Ga on Mg's site next to Sc on Mg's site in MgO (space group Fm-3m) (charge +1, spin 1/2, about C2v symmetry, nucleus: Mg with 6 O at 2.02 to 2.15 Å, 4.38 Å from the atom with the most spin, mean of 2 alike) was studied in DD-PBE0 on HSE06 geometries (remark: this charge is never the stable one; the isotropic part lacks core polarization), where its A<sub>iso</sub>(²⁵Mg) equals -6.47 MHz and its anisotropic ²⁵Mg hyperfine coupling constant b (A∥ = a + 2b) equals -0.37 MHz.